Computed values

Calculations on Si: silicon with 1 As and 1 B added, and 1 Si removed, in charge state −1, structure 4d6c38 with PBEsol yield an energy from the start of -0.68 eV.